DFT results

AM05 gives NbMoCr2Al2C2 (#156) a D(E) averaged from about 0.2 eV below to about 0.2 eV above E_F of 0.592 states/eV per atom.
revPBE gives double perovskite Ba2LaIrO6 (#148) (under biaxial strain of +2.4% in the (0001) plane, other dimensions fixed) a D(E) averaged from about 0.2 eV below to about 0.2 eV above E_F of 0.388 states/eV per atom, a spin polarization near E_F of -93.65 % and a maximum site-projected spin moment of 1.151 Bohr magnetons.
PBE gives PdAuSn6Bi2 (#5) (lattice parameters set to NiAuSn6Bi2 values) a D(E) averaged from about 0.2 eV below to about 0.2 eV above E_F of 0.417 states/eV per atom.
PBE gives Si4C (C2/m) (at 3 GPa) a D(E) averaged from about 0.2 eV below to about 0.2 eV above E_F of 0.079 states/eV per atom.
WC predicts that Zn5Ga (P-6m2) (-4.5% uniaxial strain along [1-100]) (remark: doubtful: the k-mesh, or the interpolation on it, may be too coarse) has a D(E) averaged from about 0.2 eV below to about 0.2 eV above E_F of 0.251 states/eV per atom.
r2SCAN predicts that CdNdPd (P-62m) has a D(E) averaged from about 0.2 eV below to about 0.2 eV above E_F of 1.308 states/eV per atom, a spin polarization near E_F of 56.20 % and a maximum site-projected spin moment of 3.397 Bohr magnetons.
PBE gives BaSrRuHfO6 (#216) a D(E) averaged from about 0.2 eV below to about 0.2 eV above E_F of 0.269 states/eV per atom, a spin polarization near E_F of -97.71 % and a maximum site-projected spin moment of 1.080 Bohr magnetons.
PBE+D3(BJ) predicts that Ag4AsF (#166) (pressure: 5 GPa) has a D(E) averaged from about 0.2 eV below to about 0.2 eV above E_F of 0.173 states/eV per atom.